Calculated properties

InGaZnO₄ (amorphous, quench rate = 3 K/ps), Ga atom (bonded to 4 O; 2.63 Å from the defect) at an O vacancy holding one H (charge +1; as H on metal; the missing O was bonded to 2 Ga and 2 Zn; nearest metals Zn at 1.6 Å, Zn at 2.2 Å, Ga at 2.3 Å, Ga at 2.6 Å and Ga at 3.5 Å) / LAK on r2SCAN geometries (remark: such values missed their lab check; a learned potential made the glass) / ⁷¹Ga quadrupolar coupling constant C_Q: -20.8 MHz